Relaxed structures from a DFT study of an N vacancy near the interface of h-BN on monolayer WSe2

They can include metastable forms and reference structures, such as a clean host or a free molecule. Learned potentials proposed many of the starting structures, and made any amorphous part.

A periodic cell (B84N83Se32W16, charge +1), relaxed in HSE06+D3(BJ):
215
Lattice="13.1978 0 0 0 11.4296 0 0 0 16.7688" pbc="T T T"
Se 1.389 0.465 1.584
Se 4.693 0.467 1.585
Se 7.988 0.466 1.584
Se 11.292 0.467 1.585
Se 3.036 3.324 1.586
Se 6.338 3.328 1.585
Se 9.635 3.324 1.585
Se 12.937 3.327 1.585
Se 1.393 6.182 1.585
Se 4.688 6.181 1.584
Se 7.992 6.182 1.585
Se 11.287 6.18 1.584
Se 3.038 9.042 1.585
Se 6.335 9.04 1.585
Se 9.638 9.042 1.585
Se 12.934 9.039 1.586
W 1.388 2.371 3.233
W 4.689 2.373 3.232
W 7.987 2.371 3.233
W 11.288 2.373 3.233
W 3.041 5.229 3.233
W 6.341 5.231 3.233
W 9.64 5.229 3.233
W 12.94 5.231 3.233
W 1.39 8.088 3.233
W 4.687 8.086 3.233
W 7.989 8.088 3.233
W 11.286 8.086 3.233
W 3.041 10.946 3.233
W 6.341 10.944 3.233
W 9.641 10.946 3.233
W 12.94 10.943 3.233
Se 1.389 0.466 4.882
Se 4.693 0.467 4.88
Se 7.988 0.466 4.882
Se 11.292 0.467 4.88
Se 3.036 3.324 4.88
Se 6.338 3.328 4.881
Se 9.635 3.324 4.88
Se 12.937 3.327 4.881
Se 1.393 6.182 4.88
Se 4.688 6.181 4.881
Se 7.992 6.182 4.881
Se 11.287 6.18 4.882
Se 3.038 9.042 4.881
Se 6.335 9.04 4.88
Se 9.637 9.042 4.881
Se 12.934 9.039 4.88
B 2.587 0.398 8.291
B 9.188 0.399 8.294
N 4.001 0.67 8.308
N 10.6 0.671 8.311
B 0.232 1.214 8.283
B 6.83 1.214 8.288
N 1.646 1.488 8.294
N 8.245 1.488 8.303
B 4.472 2.03 8.306
B 11.073 2.03 8.308
N 5.887 2.303 8.303
N 12.486 2.302 8.297
B 2.117 2.847 8.294
B 8.717 2.847 8.305
N 3.532 3.119 8.316
N 10.131 3.119 8.328
B 6.358 3.663 8.292
B 12.958 3.663 8.283
N 1.174 3.936 8.285
N 7.773 3.937 8.308
B 4.001 4.479 8.292
B 10.603 4.479 8.299
N 5.416 4.752 8.299
N 12.015 4.752 8.293
B 1.644 5.297 8.285
B 8.244 5.297 8.302
N 3.059 5.568 8.283
N 9.658 5.569 8.304
B 5.886 6.114 8.303
B 12.487 6.113 8.295
N 0.701 6.385 8.309
N 7.301 6.385 8.332
B 3.53 6.929 8.286
B 10.131 6.931 8.295
N 4.945 7.203 8.304
N 11.544 7.203 8.303
B 1.174 7.746 8.303
B 7.773 7.747 8.315
N 2.588 8.017 8.294
N 9.187 8.017 8.308
B 5.416 8.563 8.298
B 12.017 8.563 8.296
N 0.232 8.834 8.314
N 6.832 8.834 8.322
B 3.059 9.378 8.28
B 9.659 9.379 8.285
N 4.474 9.651 8.285
N 11.073 9.651 8.287
B 0.703 10.195 8.287
B 7.302 10.195 8.29
N 2.117 10.467 8.284
N 8.716 10.467 8.289
B 4.944 11.012 8.285
B 11.544 11.012 8.285
N 6.359 11.284 8.283
N 12.958 11.283 8.28
N 2.578 0.413 11.624
N 9.167 0.422 11.624
B 3.992 0.686 11.624
B 10.585 0.683 11.624
N 0.215 1.23 11.624
N 6.82 1.232 11.624
B 1.632 1.501 11.624
B 8.224 1.508 11.624
N 11.052 2.05 11.624
N 4.471 2.052 11.624
B 5.883 2.318 11.624
B 12.472 2.318 11.624
N 2.102 2.864 11.624
N 8.697 2.9 11.624
B 3.517 3.132 11.624
B 10.119 3.128 11.624
N 6.374 3.705 11.624
N 12.93 3.684 11.624
B 1.156 3.952 11.624
B 7.762 3.959 11.624
N 3.997 4.495 11.624
N 10.545 4.504 11.624
B 5.397 4.763 11.624
B 11.992 4.773 11.624
N 1.632 5.311 11.624
B 3.047 5.583 11.624
B 9.631 5.581 11.624
N 5.914 6.108 11.624
N 12.462 6.125 11.624
B 0.69 6.399 11.624
B 7.297 6.389 11.624
N 3.532 6.938 11.624
N 10.081 6.92 11.624
B 4.943 7.214 11.624
B 11.524 7.206 11.624
N 7.771 7.72 11.624
N 1.163 7.756 11.624
B 2.58 8.03 11.624
B 9.175 8.039 11.624
N 5.411 8.567 11.624
N 11.991 8.566 11.624
B 0.216 8.844 11.624
B 6.816 8.837 11.624
N 3.05 9.39 11.624
N 9.64 9.389 11.624
B 4.461 9.663 11.624
B 11.059 9.663 11.624
N 0.687 10.206 11.624
N 7.29 10.197 11.624
B 2.104 10.48 11.624
B 8.699 10.484 11.624
N 4.936 11.023 11.624
N 11.525 11.024 11.624
B 6.346 11.291 11.624
B 12.943 11.297 11.624
N 4.003 0.671 14.944
N 10.602 0.671 14.942
N 8.246 1.489 14.95
B 4.474 2.031 14.946
B 11.075 2.03 14.944
B 8.719 2.848 14.948
N 3.533 3.12 14.936
N 10.133 3.12 14.925
N 7.775 3.937 14.945
N 9.66 5.569 14.949
B 5.887 6.114 14.949
N 0.703 6.386 14.944
N 7.302 6.386 14.92
N 4.947 7.203 14.949
N 11.545 7.204 14.95
B 1.175 7.746 14.949
B 7.775 7.748 14.938
N 9.188 8.018 14.945
N 0.234 8.835 14.938
N 6.833 8.835 14.931
B 2.589 0.399 14.962
B 9.189 0.399 14.958
B 0.234 1.215 14.969
B 6.832 1.215 14.965
N 1.647 1.488 14.959
N 5.889 2.303 14.95
N 12.488 2.303 14.956
B 2.119 2.848 14.959
B 6.359 3.663 14.961
B 12.96 3.663 14.97
N 1.176 3.937 14.968
B 4.002 4.48 14.961
B 10.604 4.48 14.954
N 5.418 4.753 14.954
N 12.017 4.753 14.96
B 1.646 5.297 14.968
B 8.246 5.298 14.951
N 3.061 5.569 14.97
B 12.488 6.114 14.957
B 3.532 6.93 14.967
B 10.133 6.931 14.958
N 2.589 8.018 14.958
B 5.418 8.564 14.955
B 12.019 8.564 14.956
B 3.061 9.379 14.973
B 9.661 9.38 14.968
N 4.476 9.652 14.968
N 11.075 9.652 14.966
B 0.705 10.195 14.966
B 7.304 10.196 14.962
N 2.119 10.468 14.969
N 8.718 10.468 14.964
B 4.946 11.013 14.967
B 11.546 11.013 14.968
N 6.361 11.284 14.97
N 12.96 11.284 14.973

A periodic cell (B84N83Se32W16, net moment 1 μB), relaxed in HSE06+D3(BJ):
215
Lattice="13.1978 0 0 0 11.4296 0 0 0 16.7688" pbc="T T T"
Se 1.427 0.724 1.592
Se 4.729 0.729 1.589
Se 8.026 0.724 1.589
Se 11.329 0.729 1.591
Se 3.073 3.587 1.592
Se 6.376 3.585 1.59
Se 9.673 3.587 1.59
Se 12.975 3.585 1.593
Se 1.43 6.444 1.593
Se 4.726 6.439 1.592
Se 8.03 6.444 1.591
Se 11.326 6.439 1.592
Se 3.076 9.299 1.592
Se 6.373 9.301 1.59
Se 9.676 9.299 1.591
Se 12.973 9.301 1.592
W 1.427 2.631 3.24
W 4.726 2.634 3.238
W 8.025 2.631 3.237
W 11.325 2.634 3.239
W 3.078 5.49 3.241
W 6.379 5.49 3.239
W 9.676 5.49 3.24
W 12.978 5.49 3.241
W 1.427 8.349 3.241
W 4.726 8.346 3.239
W 8.026 8.349 3.238
W 11.325 8.345 3.24
W 3.08 11.204 3.239
W 6.377 11.205 3.237
W 9.679 11.205 3.238
W 12.976 11.205 3.24
Se 1.427 0.724 4.888
Se 4.73 0.729 4.886
Se 8.026 0.724 4.885
Se 11.328 0.729 4.887
Se 3.075 3.586 4.888
Se 6.376 3.584 4.885
Se 9.672 3.587 4.887
Se 12.974 3.584 4.889
Se 1.43 6.444 4.89
Se 4.728 6.439 4.888
Se 8.029 6.444 4.887
Se 11.325 6.439 4.889
Se 3.077 9.3 4.888
Se 6.374 9.303 4.886
Se 9.675 9.3 4.887
Se 12.972 9.302 4.889
B 6.342 3.569 8.244
N 7.756 3.839 8.23
B 2.57 0.303 8.296
B 9.169 0.303 8.277
N 3.984 0.575 8.294
N 10.583 0.575 8.29
B 0.214 1.12 8.287
B 6.813 1.119 8.256
N 1.628 1.393 8.306
N 8.227 1.392 8.273
B 4.456 1.935 8.282
B 11.055 1.936 8.288
N 5.87 2.207 8.252
N 12.469 2.208 8.284
B 2.1 2.752 8.301
B 8.699 2.752 8.262
N 3.514 3.024 8.3
N 10.113 3.024 8.286
B 12.94 3.569 8.286
N 1.157 3.841 8.292
B 3.985 4.385 8.281
B 10.583 4.385 8.277
N 5.399 4.657 8.265
N 11.997 4.658 8.288
B 1.628 5.202 8.294
B 8.226 5.2 8.268
N 3.042 5.474 8.281
N 9.641 5.473 8.263
B 5.871 6.018 8.287
B 12.468 6.018 8.304
N 0.684 6.29 8.312
N 7.283 6.289 8.287
B 3.514 6.834 8.291
B 10.112 6.834 8.282
N 4.928 7.107 8.306
N 11.527 7.107 8.306
B 1.157 7.65 8.304
B 7.755 7.649 8.289
N 2.571 7.922 8.29
N 9.17 7.922 8.275
B 5.4 8.467 8.296
B 11.998 8.467 8.298
N 0.215 8.739 8.306
N 6.814 8.738 8.296
B 3.042 9.283 8.282
B 9.641 9.283 8.27
N 4.457 9.555 8.281
N 11.056 9.556 8.276
B 0.685 10.099 8.286
B 7.284 10.099 8.27
N 2.099 10.372 8.284
N 8.698 10.372 8.266
B 4.927 10.916 8.274
B 11.526 10.916 8.278
N 6.341 11.188 8.255
N 12.941 11.188 8.273
B 7.76 3.909 11.365
N 8.688 2.82 11.518
N 6.364 3.611 11.531
N 2.576 0.331 11.631
N 9.168 0.351 11.59
B 3.994 0.6 11.619
B 10.583 0.618 11.608
N 6.817 1.147 11.564
N 0.212 1.157 11.641
B 1.629 1.423 11.637
B 8.223 1.442 11.561
N 4.465 1.967 11.614
N 11.044 1.982 11.635
B 5.882 2.24 11.574
N 2.093 2.788 11.641
B 3.515 3.054 11.632
B 10.095 3.071 11.629
B 5.417 4.68 11.638
N 10.077 6.858 11.612
B 11.505 7.129 11.623
N 7.79 7.638 11.587
N 1.168 7.672 11.642
B 2.595 7.936 11.649
B 9.181 7.972 11.591
N 5.425 8.474 11.642
N 11.994 8.492 11.611
B 6.837 8.736 11.6
B 0.218 8.762 11.627
N 3.057 9.301 11.64
N 9.649 9.328 11.586
B 4.474 9.568 11.632
B 11.063 9.593 11.601
N 0.69 10.126 11.629
N 7.296 10.112 11.585
B 2.109 10.395 11.633
B 8.703 10.413 11.586
N 4.938 10.935 11.611
N 11.53 10.956 11.611
B 6.352 11.206 11.588
B 12.945 11.222 11.627
B 12.459 2.248 11.653
N 12.907 3.616 11.668
B 1.138 3.877 11.657
N 3.998 4.412 11.651
N 10.493 4.449 11.727
B 11.94 4.705 11.689
N 1.628 5.231 11.662
B 3.052 5.497 11.665
B 9.499 5.534 11.748
N 5.966 6.006 11.723
N 12.451 6.049 11.662
B 7.426 6.232 11.716
B 0.679 6.316 11.656
N 3.554 6.847 11.668
B 4.99 7.103 11.681
B 9.177 0.339 14.941
N 3.991 0.61 14.943
N 10.59 0.61 14.942
B 6.821 1.155 14.949
N 8.234 1.428 14.93
B 4.464 1.97 14.947
B 8.706 2.788 14.944
N 3.522 3.059 14.949
N 6.821 8.774 14.947
B 2.578 0.339 14.955
B 0.222 1.155 14.971
N 1.635 1.428 14.953
B 11.062 1.97 14.955
N 5.878 2.243 14.954
N 12.476 2.242 14.977
B 2.107 2.787 14.96
N 10.12 3.059 14.95
B 6.35 3.604 14.964
B 12.948 3.604 14.985
N 1.165 3.876 14.981
N 7.764 3.877 14.96
B 3.993 4.419 14.973
B 10.591 4.42 14.981
N 5.406 4.692 14.974
N 12.005 4.693 14.987
B 1.635 5.237 14.98
B 8.234 5.238 14.972
N 3.05 5.509 14.99
N 9.649 5.509 15.003
B 5.878 6.053 14.966
B 12.476 6.053 14.97
N 0.692 6.325 14.962
N 7.29 6.325 14.97
B 3.521 6.87 14.978
B 10.12 6.869 14.982
N 4.935 7.143 14.96
N 11.534 7.143 14.96
B 1.164 7.685 14.963
B 7.763 7.685 14.963
N 2.578 7.957 14.978
N 9.177 7.957 14.974
B 5.407 8.502 14.958
B 12.006 8.502 14.957
N 0.222 8.773 14.951
B 3.05 9.318 14.976
B 9.648 9.318 14.968
N 4.464 9.591 14.969
N 11.063 9.591 14.965
B 0.693 10.134 14.969
B 7.292 10.134 14.956
N 2.106 10.407 14.972
N 8.705 10.407 14.956
B 4.935 10.952 14.959
B 11.533 10.951 14.963
N 6.349 11.224 14.961
N 12.948 11.223 14.978

A periodic cell (B84N83Se32W16, charge -1), relaxed in HSE06+D3(BJ):
215
Lattice="13.1978 0 0 0 11.4296 0 0 0 16.7688" pbc="T T T"
Se 1.439 0.524 1.594
Se 4.741 0.528 1.592
Se 8.04 0.523 1.588
Se 11.343 0.528 1.595
Se 3.086 3.383 1.596
Se 6.392 3.385 1.584
Se 9.687 3.384 1.592
Se 12.991 3.385 1.59
Se 1.444 6.24 1.6
Se 4.74 6.237 1.595
Se 8.044 6.24 1.592
Se 11.339 6.237 1.596
Se 3.09 9.098 1.591
Se 6.387 9.095 1.591
Se 9.691 9.098 1.587
Se 12.985 9.096 1.596
W 1.434 2.429 3.242
W 4.747 2.438 3.238
W 8.034 2.429 3.236
W 11.346 2.439 3.24
W 3.092 5.285 3.243
W 6.394 5.281 3.24
W 9.687 5.287 3.24
W 12.991 5.28 3.244
W 4.736 8.146 3.239
W 11.333 8.146 3.241
W 1.445 8.151 3.243
W 8.045 8.151 3.237
W 3.09 10.998 3.24
W 6.391 11.001 3.234
W 9.689 10.997 3.236
W 12.99 11 3.24
Se 1.44 0.522 4.888
Se 4.745 0.527 4.881
Se 8.038 0.522 4.881
Se 11.34 0.527 4.882
Se 3.089 3.38 4.887
Se 6.393 3.384 4.89
Se 9.684 3.382 4.885
Se 12.989 3.383 4.895
Se 1.444 6.241 4.889
Se 4.743 6.239 4.887
Se 8.042 6.241 4.887
Se 11.337 6.238 4.888
Se 3.092 9.099 4.891
Se 6.388 9.099 4.882
Se 9.688 9.1 4.889
Se 12.984 9.097 4.888
B 6.802 1.176 8.24
N 8.216 1.449 8.245
N 5.858 2.263 8.246
B 8.687 2.81 8.248
B 6.332 3.626 8.236
N 7.744 3.895 8.212
N 8.687 10.428 8.246
N 6.33 11.244 8.241
B 2.56 0.361 8.294
B 9.158 0.36 8.257
N 3.973 0.632 8.291
N 10.572 0.632 8.279
B 0.203 1.177 8.288
N 1.617 1.45 8.302
B 4.445 1.993 8.285
B 11.043 1.993 8.288
N 12.458 2.264 8.291
B 2.09 2.81 8.307
N 3.504 3.081 8.31
N 10.102 3.081 8.284
B 12.929 3.626 8.294
N 1.146 3.898 8.301
B 3.976 4.442 8.288
B 10.571 4.443 8.283
N 5.388 4.714 8.26
N 11.987 4.714 8.293
B 1.617 5.259 8.305
B 8.214 5.257 8.278
N 3.032 5.531 8.291
N 9.63 5.53 8.266
B 5.861 6.075 8.278
B 12.457 6.075 8.308
N 0.674 6.347 8.322
N 7.271 6.347 8.272
B 3.504 6.891 8.295
B 10.1 6.889 8.281
N 4.917 7.164 8.294
N 11.516 7.164 8.299
B 1.146 7.707 8.317
B 7.744 7.705 8.286
N 2.56 7.979 8.3
N 9.159 7.979 8.268
B 5.39 8.524 8.288
B 11.987 8.524 8.298
N 0.204 8.796 8.317
N 6.802 8.796 8.288
B 3.032 9.34 8.285
B 9.63 9.338 8.259
N 4.446 9.613 8.276
N 11.045 9.613 8.268
B 0.674 10.156 8.292
B 7.273 10.155 8.258
N 2.089 10.429 8.286
B 4.916 10.973 8.267
B 11.515 10.973 8.273
N 12.93 11.245 8.274
B 7.752 4.039 11.325
N 9.16 0.421 11.549
N 6.814 1.206 11.528
B 8.219 1.525 11.514
N 8.677 2.909 11.465
N 6.357 3.675 11.528
N 7.795 7.667 11.514
N 7.296 10.16 11.542
B 8.7 10.476 11.543
N 2.574 0.385 11.633
B 3.994 0.655 11.614
B 10.575 0.682 11.586
N 0.205 1.214 11.646
B 1.623 1.478 11.645
N 4.461 2.023 11.613
N 11.034 2.046 11.629
B 5.883 2.306 11.561
B 3.507 3.109 11.646
B 10.081 3.143 11.625
N 10.071 6.919 11.632
B 11.491 7.186 11.641
B 9.174 8.025 11.556
N 5.429 8.521 11.631
N 11.988 8.55 11.613
B 0.212 8.817 11.634
B 6.848 8.765 11.556
N 3.058 9.354 11.646
N 9.645 9.391 11.55
B 4.48 9.615 11.626
B 11.055 9.652 11.586
N 0.687 10.183 11.632
B 2.108 10.448 11.637
N 4.938 10.988 11.596
N 11.524 11.017 11.599
B 6.355 11.259 11.557
B 12.939 11.28 11.626
B 12.448 2.307 11.661
N 2.083 2.842 11.655
N 12.896 3.675 11.69
B 1.127 3.933 11.678
N 3.985 4.464 11.678
B 5.409 4.736 11.663
B 11.921 4.764 11.725
N 1.618 5.287 11.689
B 3.045 5.551 11.693
N 12.442 6.107 11.696
B 7.477 6.204 11.68
B 0.669 6.372 11.682
N 3.554 6.897 11.693
B 5.003 7.143 11.702
N 1.165 7.728 11.658
B 2.596 7.987 11.665
N 10.479 4.512 11.776
B 9.455 5.599 11.836
N 5.969 6.048 11.759
B 9.18 0.399 14.938
N 3.995 0.671 14.941
N 10.593 0.671 14.94
B 6.824 1.216 14.943
N 8.238 1.489 14.933
B 4.468 2.032 14.942
N 5.881 2.303 14.947
B 8.709 2.851 14.945
N 3.525 3.12 14.95
N 0.226 8.835 14.95
N 6.824 8.835 14.936
B 7.295 10.194 14.943
N 8.709 10.468 14.948
B 2.582 0.4 14.96
B 0.225 1.216 14.976
N 1.639 1.489 14.966
B 11.064 2.032 14.954
N 12.48 2.303 14.979
B 2.112 2.849 14.969
N 10.124 3.12 14.954
B 6.355 3.666 14.962
B 12.951 3.665 14.996
N 1.169 3.937 14.994
N 7.768 3.938 14.961
B 3.998 4.481 14.978
B 10.594 4.482 14.995
N 5.41 4.753 14.983
N 12.01 4.753 15.007
B 1.639 5.298 14.992
B 8.239 5.3 14.963
N 3.054 5.569 15
N 9.654 5.57 15.026
B 5.883 6.115 14.975
B 12.479 6.114 14.989
N 0.696 6.386 14.975
N 7.293 6.388 14.982
B 3.526 6.93 14.987
B 10.123 6.929 14.994
N 4.938 7.204 14.976
N 11.538 7.204 14.982
B 1.168 7.746 14.966
B 7.766 7.744 14.957
N 2.582 8.018 14.979
N 9.18 8.018 14.97
B 5.411 8.563 14.958
B 12.009 8.563 14.963
B 3.054 9.379 14.975
B 9.651 9.377 14.96
N 4.467 9.652 14.967
N 11.066 9.652 14.964
B 0.696 10.195 14.967
N 2.11 10.468 14.974
B 4.938 11.013 14.953
B 11.536 11.012 14.961
N 6.353 11.284 14.95
N 12.951 11.284 14.977

A periodic cell (B84N84Se32W16), relaxed in r2SCAN+rVV10:
216
Lattice="13.1978 0 0 0 11.4296 0 0 0 16.7688" pbc="T T T"
Se 1.123 1.11 1.574
Se 4.425 1.116 1.573
Se 7.722 1.11 1.574
Se 11.024 1.116 1.574
Se 2.775 3.971 1.572
Se 6.078 3.969 1.573
Se 9.374 3.97 1.572
Se 12.677 3.969 1.574
Se 1.125 6.831 1.574
Se 4.422 6.825 1.573
Se 7.724 6.831 1.574
Se 11.021 6.825 1.574
Se 2.779 9.684 1.574
Se 6.074 9.685 1.572
Se 9.378 9.684 1.574
Se 12.673 9.685 1.572
W 2.776 0.16 3.238
W 6.073 0.16 3.238
W 9.375 0.16 3.238
W 12.672 0.16 3.238
W 1.128 3.016 3.238
W 4.426 3.02 3.238
W 7.727 3.016 3.238
W 11.025 3.02 3.238
W 2.774 5.875 3.238
W 6.076 5.875 3.238
W 9.373 5.875 3.238
W 12.675 5.875 3.238
W 1.127 8.735 3.238
W 4.427 8.731 3.238
W 7.726 8.735 3.238
W 11.026 8.73 3.238
Se 1.123 1.11 4.903
Se 4.425 1.116 4.903
Se 7.722 1.11 4.903
Se 11.023 1.116 4.903
Se 2.775 3.971 4.904
Se 6.078 3.969 4.903
Se 9.374 3.97 4.904
Se 12.677 3.969 4.903
Se 1.125 6.831 4.903
Se 4.422 6.825 4.903
Se 7.724 6.831 4.903
Se 11.021 6.825 4.903
Se 2.779 9.684 4.903
Se 6.074 9.685 4.904
Se 9.378 9.684 4.903
Se 12.673 9.685 4.905
N 5.95 2.118 8.344
N 12.549 2.118 8.344
N 3.594 2.934 8.348
N 10.193 2.934 8.348
N 1.237 3.751 8.344
N 7.836 3.751 8.344
N 3.122 5.385 8.344
N 9.721 5.385 8.344
N 2.651 7.833 8.344
N 9.25 7.833 8.344
N 0.295 8.649 8.348
N 6.894 8.649 8.348
N 4.536 9.466 8.344
N 11.135 9.466 8.344
N 6.422 11.099 8.344
N 13.021 11.099 8.344
B 2.651 0.214 8.371
B 9.25 0.214 8.371
N 4.065 0.485 8.368
N 10.664 0.485 8.368
B 0.295 1.03 8.353
B 6.894 1.03 8.353
N 1.709 1.302 8.373
N 8.308 1.302 8.372
B 4.536 1.846 8.353
B 11.135 1.846 8.354
B 2.18 2.662 8.354
B 8.779 2.662 8.354
B 6.421 3.479 8.35
B 13.02 3.479 8.35
B 4.065 4.296 8.351
B 10.664 4.296 8.351
N 5.478 4.568 8.365
N 12.077 4.568 8.365
B 1.708 5.112 8.351
B 8.307 5.112 8.35
B 5.95 5.928 8.371
B 12.549 5.928 8.371
N 0.765 6.2 8.369
N 7.364 6.2 8.368
B 3.594 6.745 8.353
B 10.193 6.745 8.353
N 5.008 7.017 8.373
N 11.607 7.017 8.372
B 1.237 7.56 8.354
B 7.836 7.56 8.353
B 5.479 8.377 8.354
B 12.078 8.377 8.354
B 3.122 9.194 8.35
B 9.721 9.194 8.35
B 0.766 10.01 8.351
B 7.364 10.01 8.35
N 2.179 10.283 8.365
N 8.778 10.283 8.364
B 5.007 10.827 8.35
B 11.606 10.827 8.351
N 2.648 0.217 11.624
N 9.247 0.217 11.624
B 4.062 0.489 11.624
B 10.661 0.489 11.625
N 0.291 1.034 11.625
N 6.89 1.034 11.624
B 1.705 1.306 11.624
B 8.304 1.306 11.624
N 4.534 1.85 11.624
N 11.132 1.85 11.625
B 5.947 2.122 11.624
B 12.546 2.122 11.625
N 2.177 2.667 11.625
N 8.776 2.667 11.624
B 3.591 2.939 11.624
B 10.19 2.939 11.624
N 6.419 3.483 11.624
N 13.018 3.483 11.625
B 1.234 3.755 11.625
B 7.833 3.755 11.624
N 4.062 4.299 11.624
N 10.661 4.299 11.625
B 5.476 4.572 11.624
B 12.075 4.572 11.625
N 1.705 5.116 11.625
N 8.304 5.116 11.624
B 3.119 5.388 11.624
B 9.718 5.388 11.624
N 5.947 5.932 11.624
N 12.546 5.932 11.625
B 0.763 6.204 11.625
B 7.362 6.204 11.624
N 3.591 6.748 11.624
N 10.19 6.748 11.624
B 5.005 7.021 11.624
B 11.604 7.021 11.625
N 1.234 7.565 11.625
N 7.833 7.565 11.624
B 2.648 7.837 11.624
B 9.247 7.837 11.624
N 5.476 8.381 11.624
N 12.075 8.381 11.625
B 0.291 8.654 11.625
B 6.89 8.654 11.624
N 3.119 9.198 11.624
N 9.718 9.198 11.624
B 4.534 9.47 11.624
B 11.132 9.47 11.625
N 0.763 10.014 11.624
N 7.362 10.014 11.624
B 2.177 10.286 11.624
B 8.776 10.286 11.624
N 5.005 10.83 11.624
N 11.604 10.83 11.625
B 6.419 11.103 11.624
B 13.018 11.103 11.625
B 2.651 0.213 14.876
B 9.25 0.213 14.876
N 4.065 0.484 14.879
N 10.664 0.484 14.879
B 0.295 1.03 14.895
B 6.894 1.03 14.895
N 1.709 1.302 14.875
N 8.308 1.302 14.875
B 4.537 1.845 14.894
B 11.135 1.845 14.894
N 5.951 2.118 14.903
N 12.55 2.118 14.904
B 2.18 2.662 14.894
B 8.779 2.662 14.894
N 3.594 2.934 14.9
N 10.193 2.934 14.9
B 6.421 3.479 14.897
B 13.02 3.479 14.898
N 1.237 3.751 14.904
N 7.836 3.751 14.904
B 4.065 4.295 14.897
B 10.664 4.295 14.897
N 5.478 4.568 14.883
N 12.077 4.568 14.883
B 1.708 5.112 14.897
B 8.307 5.112 14.897
N 3.122 5.384 14.904
N 9.721 5.384 14.904
B 5.95 5.928 14.876
B 12.549 5.928 14.876
N 0.765 6.199 14.879
N 7.364 6.199 14.879
B 3.595 6.745 14.894
B 10.193 6.745 14.895
N 5.009 7.017 14.875
N 11.608 7.017 14.876
B 1.237 7.56 14.894
B 7.836 7.56 14.894
N 2.651 7.833 14.903
N 9.25 7.833 14.904
B 5.479 8.377 14.893
B 12.078 8.377 14.894
N 0.295 8.649 14.9
N 6.894 8.649 14.9
B 3.122 9.194 14.897
B 9.721 9.194 14.898
N 4.536 9.466 14.904
N 11.135 9.466 14.904
B 0.766 10.01 14.897
B 7.365 10.01 14.897
N 2.179 10.283 14.883
N 8.778 10.283 14.883
B 5.008 10.826 14.897
B 11.606 10.826 14.897
N 6.422 11.099 14.904
N 13.021 11.099 14.904
